Computed values

TiSnO4 (space group I-4m2) / MACE-MPA-0 (machine-learned potential) / E_form -2.44 eV atom⁻¹